## MnAu2Ga (Fm-3m)
GGA-PBEsol results
largest spin moment on one atom: 3.853 μB

## Cd3PbSTe3 (P3m1)
BEEF-vdW results
volume: 37.0 Å³/atom

## ordered Sr0.5Ca0.5Br (R-3m), -1.5% [1-100] uniaxial strain
GGA-PBEsol results
lowest optical phonon at the zone centre (negative if imaginary): 31.51 cm⁻¹

## Sn4BN3 (Pm-3m)
mBEEF results
energy of formation: 0.63 eV/atom

## Ba2AlSi (Amm2)
LAK results
remark: doubtful: it includes the strain energy of another functional's geometry
energy of formation: -0.32 eV/atom

## Sn3Ge2C (I-4m2), +2% strain along [001], no Poisson relaxation
r²SCAN results
remark: without LO-TO splitting
top optical phonon: 446 cm-1

## LaPdGe2Sn (I4mm)
r²SCAN results
density of states within about 0.2 eV of the Fermi level: 0.258 states/eV per atom

## rock salt scandium nitride, under biaxial strain of +1.5% in the (110) plane
GGA-PBEsol results
density of states within about 0.2 eV of the Fermi level: 0.028 states/eV per atom
energy relative to the unstrained cell: 7.474 meV/atom
mean in-plane stress, positive in tension: 7.006 GPa

## lithium peroxide (LiO) (P4_2/mnm), -0.8% [100] uniaxial strain
HSE results
lattice constant c: 3.401 Å
density: 1.969 g/cm³
mean distance to the nearest neighbour: 1.693 Å
shortest distance from Li to its first shell of neighbours: 1.906 Å
longest distance from Li to its first shell of neighbours: 1.920 Å
mean transverse strain: 0.343 %
experiment: unstrained LiO (P63/mmc): density = 2.36 g/cm³ (given as specific gravity)

## aluminum monotelluride (AlTe) (C2/m)
DD-r2SCANH results
theoretical band gap: 1.81 eV

## full-Heusler FeCo2Ga, +1.5% strain along [111], no Poisson relaxation
PBEsol+DMFT results
largest lasting moment of a d shell in the paramagnet: 2.616 μB
largest instantaneous moment of a d shell: 2.813 μB

## InAl3Ga3P4Sb3 (Cm), (001) in-plane biaxial strain of +3%, no out-of-plane cell relaxation
HSE results
remark: without LO-TO splitting
top optical phonon: 393 cm-1